Calculated properties

* HfZrSi2 [P21/c], +3% [001] uniaxial strain: PET-MAD-S 1.6 (machine-learned potential) volume 17.6 Å³ per atom